First-principles data

Task: estimate the HSE result for orthorhombic La3Ni3Ge2(010) (Cmcm) (10.3 Å slab).
Answer: near-Fermi-level density of states (DOS, window half-width ≈ 0.2 eV) 0.514 states/eV per atom

Task: estimate the HSE result for the neutral tin vacancy (V_Sn) (site 3 of 3) in tetragonal Sr2Pd3InSn4 (P-4m2) (30-atom host supercell).
Answer: near-Fermi-level density of states (DOS, window half-width ≈ 0.4 eV) 0.402 states/eV per atom

Q: What does HISS give for L10 VRh(110) (9.5 Å slab)?
A: The work function Φ is 4.52 eV.

Q: What does SOGGA11 give for a gallium substitutional on germanium (Ga_Ge) (9-fold site) in hexagonal ScNi6Ge4 (P-6m2) (1 out of 12) (remark: doubtful: it includes the strain energy of another functional's geometry)?
A: The substitution energy E_sub is 0.29 eV.

Q: What does HLE16 give for the (11-20) surface of Pb4GeTe5 (R-3m) (8.9 Å film)?
A: The ionization energy is 5.82 eV.

Q: What does vdW-DF2 give for the (100) surface of PbCdSnTe3 (Imm2) (8.8 Å film) (remark: doubtful: it includes the strain energy of another functional's geometry)?
A: The surface formation energy is 0.23 J m-2.

Task: estimate the r²SCAN result for a neutral Al-on-P antisite (site 3 of 8) in GaAl7P8 (P3m1) (48-atom cell).
Answer: mean radial shift ⟨Δr⟩ of the defect's first neighbours (negative if inward) 0.188 Å and largest displacement of a host atom 0.204 Å

Q: What does BEEF-vdW give for monoclinic La2MnNiO6(010) (P2_1/c) (10.8 Å slab) (remark: doubtful: it includes the strain energy of another functional's geometry)?
A: The surface formation energy is 1.19 J m-2.